SnCdCs2Cl6 (space group Fm-3m), iodine substituting for chlorine, 1 in 18
functional: LDA
remark: doubtful: it includes the strain energy of another functional's geometry
ΔE_sub: 0.87 eV

hexagonal vanadium diboride, nitrogen substituting for boron, 1 in 16
functional: r2SCAN+SOC
remark: doubtful: it includes the strain energy of another functional's geometry
ΔE_sub: 3.63 eV